First-principles data

formula, space group, theory, result
MgVS2, R-3m, r2SCAN+rVV10, ΔH_f -1.45 eV/atom
TiFeCo2, P4/mmm, r2SCAN, ΔH_f -0.30 eV/atom
CaGeN2(110) slab, I-42d, "DD-RSH-CAM, as a correction to r2SCAN", "E_vac − E_VBM (DD-RSH-CAM, lowest-energy surface) 5.35 eV; DD-RSH-CAM electron affinity 0.77 eV"
Li2CuI3, Cmc21, r2SCAN+rVV10, ΔH_f -0.95 eV/atom